Computed values

RbBa4Sb3O (I4/mcm) was studied in r2SCAN and r2SCAN+rVV10, where its electronic contribution to the dielectric constant equals 6.93, its lattice contribution to the static dielectric constant equals 7.67, its refraction index equals 2.63, its refractive index anisotropy (Δn) equals 0.037, its sub-gap reflectivity R equals 0.202 and its clamped-ion polarisability equals 52.3 Å³ per formula unit.
Within r2SCAN+U and HSE06, AgNiO(AsO4) (P-1, No. 2) is found to have an electronic contribution to the dielectric constant of 6.71, a lattice contribution to the static dielectric constant of 7.81, a refraction index of 2.59, a refractive index anisotropy (Δn) of 1.178, a sub-gap reflectivity R of 0.196 and a clamped-ion polarisability of 15.0 Å³ per formula unit.
Within HSE, CaMg6VO8 (P4/mmm, No. 123) is found to have an electronic contribution to the dielectric constant of 3.35, a refraction index of 1.83, a refractive index anisotropy (Δn) of 0.049, a sub-gap reflectivity R of 0.086 and a clamped-ion polarisability of 16.9 Å³ per formula unit.
C7H14O2Cl2 (P1) was studied in r2SCAN and r2SCAN+rVV10, where its electronic contribution to the dielectric constant equals 2.47, its lattice contribution to the static dielectric constant equals 0.48, its refraction index equals 1.57, its refractive index anisotropy (Δn) equals 0.062, its sub-gap reflectivity R equals 0.050 and its clamped-ion polarisability equals 18.3 Å³ per formula unit.
Within r2SCAN and r2SCAN+rVV10, β-V2O5 (P21/m, No. 11) is found to have an electronic contribution to the dielectric constant of 6.11, a lattice contribution to the static dielectric constant of 22.8, a refraction index of 2.47, a refractive index anisotropy (Δn) of 0.634, a sub-gap reflectivity R of 0.180 and a clamped-ion polarisability of 11.7 Å³ per formula unit. Experimentally, V2O5 (Pmmn) has an electronic permittivity of 4 and a refractive index of 2.42.
Within HSE, Sr3FeMoO7 (I4mm) is found to have an electronic contribution to the dielectric constant of 4.80, a refraction index of 2.19, a refractive index anisotropy (Δn) of 0.148, a sub-gap reflectivity R of 0.139 and a clamped-ion polarisability of 21.6 Å³ per formula unit.
Mg2TeSe (I-42d) was studied in r2SCAN and r2SCAN+rVV10, where its electronic contribution to the dielectric constant equals 4.67, its lattice contribution to the static dielectric constant equals 2.37, its refraction index equals 2.16, its refractive index anisotropy (Δn) equals 0.003, its sub-gap reflectivity R equals 0.135 and its clamped-ion polarisability equals 15.5 Å³ per formula unit.
spinel Y2MgS4 was studied in r²SCAN, where its electronic contribution to the dielectric constant equals 4.91, its lattice contribution to the static dielectric constant equals 6.87, its refraction index equals 2.22, its refractive index anisotropy (Δn) equals 0.000, its sub-gap reflectivity R equals 0.143 and its clamped-ion polarisability equals 23.4 Å³ per formula unit.
Within HSE, Y3Si3O10F (P21/c, No. 14) is found to have an electronic contribution to the dielectric constant of 2.97, a refraction index of 1.72, a refractive index anisotropy (Δn) of 0.032, a sub-gap reflectivity R of 0.071 and a clamped-ion polarisability of 19.9 Å³ per formula unit.
Within HSE, Ba2PdH4 (Pnma, No. 62) is found to have an electronic contribution to the dielectric constant of 6.09, a refraction index of 2.47, a refractive index anisotropy (Δn) of 0.082, a sub-gap reflectivity R of 0.179 and a clamped-ion polarisability of 17.8 Å³ per formula unit.
Ag4RhF7 (F-43m, No. 216) was studied in HSE, where its electronic contribution to the dielectric constant equals 2.86, its refraction index equals 1.69, its refractive index anisotropy (Δn) equals 0.000, its sub-gap reflectivity R equals 0.066 and its clamped-ion polarisability equals 20.2 Å³ per formula unit.
Within r2SCAN and HSE06, Ca5AgO6 (C2/m, No. 12) is found to have an electronic contribution to the dielectric constant of 4.56, a lattice contribution to the static dielectric constant of 10.1, a refraction index of 2.13, a refractive index anisotropy (Δn) of 0.406, a sub-gap reflectivity R of 0.131 and a clamped-ion polarisability of 21.2 Å³ per formula unit.